Simulation summary

compound  symmetry  method  formation energy [eV per atom]
ordered Sc0.5Ga0.25Al0.25N  #99  MACE-MPA-0 (machine-learned potential)  -1.2